Calculated properties

Formula, Case, Theory, Remark, Result
gas-phase silylation MoH2Cp2 + SiHCl3 → MoH(SiCl3)Cp2 + H2, -, r²SCAN-D4//ωB97X-D3(BJ), "not checked against measurements; part of the path wasn't followed, so the barrier may be higher", "activation enthalpy at 298 K (from separated reactants, singlet path) 144.2 kJ/mol"
the gas-phase ligand exchange AlF3 + SiH(CH3)3 → AlHF2 + SiF(CH3)3, -, CCSD(T)//ωB97X-D3(BJ), not checked against measurements, "activation enthalpy at 298 K (from separated reactants, singlet path) 17.9 kJ/mol"
the gas-phase abstraction Cu(iPr-amd) + O → Cu(CH3CH(CH3)NC(CH3)NC(CH3)CH3) + OH, "iPr-amd: N,N'-diisopropylacetamidinate", PBE0-D3(BJ)//ωB97X-D3(BJ), the same calculation in ωB97M-V missed its lab check on activation energies; the saddle lies below the separated products, "activation enthalpy at 298 K (from separated reactants, triplet path) -191.7 kJ/mol"
the gas-phase protolysis Ir(EtCp)(CO)2 + HCl → IrCl(CO)2 + EtCpH, EtCpH: 1-ethylcyclopentadiene, r²SCAN-D4//ωB97X-D3(BJ), the same calculation in ωB97M-V missed its lab check on activation energies; a lower saddle may exist, "activation enthalpy at 298 K (from separated reactants, singlet path) 96.3 kJ/mol"
the gas-phase protolysis SiH2Cl2 + CH3CH2OH → SiH2ClOCH2CH3 + HCl, -, ωB97M-V//ωB97X-D3(BJ), "this method missed its lab check on activation energies; part of the path wasn't followed, so the barrier may be higher", "activation enthalpy at 298 K (from separated reactants, singlet path) 28.2 kJ/mol"
gas-phase reaction WO₂Cl₂ + HBr → WO₂BrCl + HCl, -, CCSD(T)//ωB97X-D3(BJ), "the same calculation in ωB97M-V missed its lab check on activation energies; its basis overbinds saddles with such heavy atoms, so the barrier is probably too low", "activation enthalpy at 298 K (from separated reactants, singlet path) 47.1 kJ/mol"
gas-phase reaction SiClF(CH₃)₂ + HF → SiClF₂CH₃ + CH₄, -, PBE0-D3(BJ)//ωB97X-D3(BJ), the same calculation in ωB97M-V missed its lab check on activation energies, "activation enthalpy at 298 K (from separated reactants, singlet path) 132.7 kJ/mol"
the gas-phase reaction SbH2Et → SbH3 + C2H4, -, CCSD(T)//PBE0-D3(BJ), not checked against measurements, activation enthalpy at 298 K (one step) 239.3 kJ/mol
gas-phase reaction Hf(OH)₂Cl₂ + H₂O → Hf(OH)₃Cl + HCl, -, r²SCAN-D4//ωB97X-D3(BJ), the same calculation in ωB97M-V missed its lab check on activation energies; the saddle lies below the separated products, "activation enthalpy at 298 K (from separated reactants, singlet path) 10.0 kJ/mol"
vapor-phase conversion of Ni(CH₂CHCH₂)₂ and GeH₄ into NiH(CH₂CHCH₂) and GeH₃CH₂CHCH₂ by exchange of ligands, -, PBE0-D3(BJ)//ωB97X-D3(BJ), not checked against measurements; the saddle lies below the separated products, "activation enthalpy at 298 K (from separated reactants, singlet path) 73.4 kJ/mol"
gas-phase reaction Al(CH₃)₂Cl + PH₃ → Al(CH₃)(PH₂)Cl + CH₄, -, r²SCAN-D4//ωB97X-D3(BJ), the same calculation in ωB97M-V missed its lab check on activation energies, "activation enthalpy at 298 K (from separated reactants, singlet path) 67.7 kJ/mol"
gas-phase reaction BBr₂I + HI → BBrI₂ + HBr, -, ωB97M-V//ωB97X-D3(BJ), this method missed its lab check on activation energies, "activation enthalpy at 298 K (from separated reactants, singlet path) 94.8 kJ/mol"
gas-phase reaction MoF₆ + HBr → MoBrF₅ + HF, -, PW6B95-D3(BJ)//ωB97X-D3(BJ), "the same calculation in ωB97M-V missed its lab check on activation energies; part of the path wasn't followed, so the barrier may be higher", "activation enthalpy at 298 K (from separated reactants, singlet path) 87.0 kJ/mol"
gas-phase reaction between SiH(CH₃)₃ and NH₂ yielding Si(CH₃)₃ and NH₃ by abstraction, -, CCSD(T)//ωB97X-D3(BJ), the same calculation in ωB97M-V missed its lab check on activation energies, "activation enthalpy at 298 K (from separated reactants, doublet path) 22.1 kJ/mol"
the gas-phase protolysis Nb(CH3O)F4 + CH3OH → Nb(CH3O)2F3 + HF, -, r²SCAN-D4//ωB97X-D3(BJ), the same calculation in ωB97M-V missed its lab check on activation energies; the saddle lies below the separated products, "activation enthalpy at 298 K (from separated reactants, singlet path) -13.3 kJ/mol"
gas-phase formation of Nb(SiCl₃)I₄ and HI from NbI₅ and SiHCl₃ by silylation, -, r²SCAN-D4//ωB97X-D3(BJ), not checked against measurements, "activation enthalpy at 298 K (from separated reactants, singlet path) 103.6 kJ/mol"
gas-phase reaction of Rh(hfac)(CO)₂ with CH₄ to give RhH(hfac)(CH₃)(CO)₂, hfac: hexafluoroacetylacetonate, r²SCAN-D4//ωB97X-D3(BJ), the same calculation in ωB97M-V missed its lab check on activation energies, "activation enthalpy at 298 K (from separated reactants, singlet path) 145.8 kJ/mol"
the gas-phase reaction CH3CH2N(CH3)CH3 → HN(CH3)2 + C2H4, -, ωB97M(2)//PBE0-D3(BJ), the same calculation in ωB97M-V missed its lab check on main-group barriers, activation enthalpy at 298 K (one step) 269.3 kJ/mol
the gas-phase protolysis W(NH2)Cl4 + NH3 → W(NH2)2Cl3 + HCl, -, PBE0-D3(BJ)//ωB97X-D3(BJ), the same calculation in ωB97M-V missed its lab check on activation energies; strong spin-orbit coupling is left out, "activation enthalpy at 298 K (from separated reactants, doublet path) 20.1 kJ/mol"
the gas-phase protolysis MoCl4F + HF → MoCl3F2 + HCl, -, PW6B95-D3(BJ)//ωB97X-D3(BJ), the same calculation in ωB97M-V missed its lab check on activation energies, "activation enthalpy at 298 K (from separated reactants, doublet path) 14.1 kJ/mol"
gas-phase protolysis Mo(N(CH3)2)4 + CH3CH(CH3)OH → Mo(CH3CH(CH3)O)(N(CH3)2)3 + HN(CH3)2, -, PW6B95-D3(BJ)//ωB97X-D3(BJ), the same calculation in ωB97M-V missed its lab check on activation energies, "activation enthalpy at 298 K (from separated reactants, singlet path) 13.6 kJ/mol"
gas-phase reaction HfCl₂F₂ + HF → HfClF₃ + HCl, -, PBE0-D3(BJ)//ωB97X-D3(BJ), the same calculation in ωB97M-V missed its lab check on activation energies, "activation enthalpy at 298 K (from separated reactants, singlet path) -12.2 kJ/mol"
oxidative addition IrCl₃(g) + CH₃OH(g) → IrH(CH₃O)Cl₃(g), -, ωB97M-V//ωB97X-D3(BJ), this method missed its lab check on activation energies; strong spin-orbit coupling is left out, "activation enthalpy at 298 K (from separated reactants, triplet path) 56.9 kJ/mol"
gas-phase reaction Sn(CH₃O)₂(CH₃)₂ + CH₃OH → Sn(CH₃O)₃(CH₃) + CH₄, -, r²SCAN-D4//ωB97X-D3(BJ), the same calculation in ωB97M-V missed its lab check on activation energies, "activation enthalpy at 298 K (from separated reactants, singlet path) 95.3 kJ/mol"
gas-phase reaction MoH₃Cl + H₂ → MoH₄ + HCl, -, PBE0-D3(BJ)//ωB97X-D3(BJ), the same calculation in ωB97M-V missed its lab check on activation energies; the saddle lies below the separated products, "activation enthalpy at 298 K (from separated reactants, triplet path) 128.3 kJ/mol"
the gas-phase protolysis SiHCl2OH + H2O → SiHCl(OH)2 + HCl, -, CCSD(T)//ωB97X-D3(BJ), "the same calculation in ωB97M-V missed its lab check on activation energies; part of the path wasn't followed, so the barrier may be higher", "activation enthalpy at 298 K (from separated reactants, singlet path) 58.0 kJ/mol"
gas-phase reaction SiHCl(CH₃)₂ + HCl → SiHCl₂CH₃ + CH₄, -, PBE0-D3(BJ)//ωB97X-D3(BJ), the same calculation in ωB97M-V missed its lab check on activation energies, "activation enthalpy at 298 K (from separated reactants, singlet path) 136.6 kJ/mol"
gas-phase reaction SiH(CH₃)₃ + PH₃ → CH₃Si(CH₃)₂PH₂ + H₂, -, ωB97M-V//ωB97X-D3(BJ), this method missed its lab check on activation energies, "activation enthalpy at 298 K (from separated reactants, singlet path) 257.4 kJ/mol"
the gas-phase protolysis RuCl4 + CH3CH(CH3)OH → Ru(CH3CH(CH3)O)Cl3 + HCl, -, r²SCAN-D4//ωB97X-D3(BJ), the same calculation in ωB97M-V missed its lab check on activation energies; the saddle lies below the separated products; a ground state's spin is unsure, "activation enthalpy at 298 K (from separated reactants, singlet path) -8.1 kJ/mol"
vapor-phase conversion of B(CH₃)₃ and SiCl(CH₃)₃ into BCl(CH₃)₂ and Si(CH₃)₄ by exchange of ligands, -, PW6B95-D3(BJ)//ωB97X-D3(BJ), not checked against measurements, "activation enthalpy at 298 K (from separated reactants, singlet path) 175.6 kJ/mol"
gas-phase abstraction Rh(EtCp)(chd) + OH → Rh(cyclo[CH2CHCHCHCHCH])(EtCp) + H2O, "chd: 1,3-cyclohexadiene", r²SCAN-D4//ωB97X-D3(BJ), "the same calculation in ωB97M-V missed its lab check on activation energies; part of the path wasn't followed, so the barrier may be higher", "activation enthalpy at 298 K (from separated reactants, doublet path) -97.7 kJ/mol"
the gas-phase protolysis Ga(C2H5)2(CH3O) + CH3OH → Ga(C2H5)(CH3O)2 + C2H6, -, PW6B95-D3(BJ)//ωB97X-D3(BJ), the same calculation in ωB97M-V missed its lab check on activation energies, "activation enthalpy at 298 K (from separated reactants, singlet path) 47.9 kJ/mol"